DFT (LDA) predicts that a neutral S vacancy (site 2 of 2) in TaS2H (R3m) (28-atom cell, from the pure elements) (remark: doubtful: it includes the strain energy of another functional's geometry) has an E_f of 3.0 eV.